Simulation summary

TiNbVW (F-43m, cubic); PET-OMAD-S (machine-learned potential) (remark: without LO-TO splitting); highest optical phonon frequency at Γ 261 1/cm
AgHg2BSe4 (I-4, tetragonal), +1.6% biaxial strain in the (001) plane, other dimensions held; r2SCAN meta-GGA; strain-induced change in total energy 4.795 meV per atom; average in-plane stress (tensile positive) 1.907 GPa
Al7InO12 (Pm); optB88-vdW; computed band gap Eg 2.76 eV
wurtz-kesterite Ag2ZnSiS4, -1.5% biaxial strain in the (010) plane; r2SCAN meta-GGA; maximum first-shell Ag–neighbour separation r_max 2.565 Å; ε⊥ (normal to the (010) plane) 1.750 %
AgHg2InS4 (I-42m, tetragonal); r2SCAN+D3(BJ); volume 24.9 Å3/atom
SnFe3Ge2 (P6/mmm, hexagonal), -0.5% uniaxial strain along [11-20]; DFT-LDA; net magnetic moment μ 0.61 μB/atom
AlVO4 (F-43m), at 6 GPa; GW (G0W0@PBE); computed lowest direct bandgap 7.019 eV
lead metaniobate (C2/m, monoclinic); DD-PBE0+SOC; computed band gap Eg 4.02 eV
Sn2Ge2STe3 (R3m); GGA-PBEsol; ΔEf -0.22 eV atom⁻¹
V3Ru (Pm-3n, cubic); HSE06 hybrid DFT; computed band gap Eg 0.00 eV
Sr2FeCuO6 (R-3, rhombohedral), on the lattice of Sr2FeAuO6; MACE-MPA-0 (machine-learned potential); lowest optical-branch frequency at the BZ center (negative for an imaginary mode) 52.16 1/cm
ZrNiCu (I4mm, tetragonal); HSE06 hybrid DFT; ΔEf -0.29 eV atom⁻¹
In3Ga4P6As (R3m); RS-DDH; computed lowest direct bandgap 1.342 eV
InGaNAs (Pmn21, orthorhombic); PET-OMat-S (machine-learned potential); volume 19.4 Å3/atom
Au2HgSnS3Te (Cm, monoclinic); WC; computed band gap Eg 0.00 eV
LaAgOSe (P4/nmm), +2% uniaxial strain along [001]; r2SCAN meta-GGA; volume 20.3 Å3/atom